Within rigid-ion Morse (force field), tetragonal Zr₂SiGeO₈ (I4̄m2, #119) (+1% (110) biaxial strain) is found to have a strain energy per atom of 2.287 meV/atom and a mean biaxial stress (tension positive) of 3.174 GPa. Within r2SCAN+SOC, MgGaTlSe2Te2 (C2) (+1.5% shear strain between [001] and [010]) is found to have a strain energy per atom of 0.421 meV/atom and a τ_shear of 0.291 GPa. zincblende SiGe (+4.5% shear, axes [001] and [110]) was studied in GGA-PBEsol, where its strain energy per atom equals 9.361 meV/atom and its τ_shear equals 3.139 GPa. trigonal HfPtSSe₃ (P3m1, #156) (+1.5% (0001) biaxial strain) was studied in r2SCAN+D3(BJ), where its strain energy per atom equals 5.372 meV/atom and its mean biaxial stress (tension positive) equals 2.468 GPa. CdAs2 (I4122) (-1.6% uniaxial strain along [001]) was studied in DFT-LDA, where its strain energy per atom equals 1.300 meV/atom and its uniaxial stress σ (positive in tension) equals -1.049 GPa. Within HSE, MgCd4O5 (I4/m) (+2% biaxial strain in the (100) plane, other dimensions held) (remark: doubtful: two programs disagree under PBEsol) is found to have a strain energy per atom of 9.499 meV/atom. Within MACE-MPA-0 (machine-learned potential), rhombohedral LaCuO₃ (+1.2% [112̄0] uniaxial strain) is found to have a strain energy per atom of 0.779 meV/atom and a uniaxial stress σ (positive in tension) of 1.759 GPa. Within SCAN+rVV10, orthorhombic Na₂ZnSiS₂Se₂ (Fmm2, #42) (+2.4% (010) biaxial strain) is found to have a strain energy per atom of 8.119 meV/atom and a mean biaxial stress (tension positive) of 2.246 GPa. tetragonal KAuSe₂ (P4/mbm, #127) (-1% (100) biaxial strain) was studied in r²SCAN, where its strain energy per atom equals 1.178 meV/atom and its mean biaxial stress (tension positive) equals -0.682 GPa. Within SevenNet-l3i5 (machine-learned potential), rhombohedral CdZn₄Se₄Te (R3m, #160) (-0.8% (112̄0) biaxial strain) is found to have a strain energy per atom of 0.905 meV/atom and a mean biaxial stress (tension positive) of -0.702 GPa. Within GGA-PBEsol, orthorhombic zirconium orthogermanate (Cmmm, #65) (-0.75% (001) biaxial strain) is found to have a strain energy per atom of 1.646 meV/atom and a mean biaxial stress (tension positive) of -2.836 GPa. In2ZrF6 (P-3m1) (-3.6% biaxial strain in the (0001) plane, other dimensions held) was studied in optB88-vdW, where its strain energy per atom equals 11.83 meV/atom and its mean biaxial stress (tension positive) equals -3.350 GPa.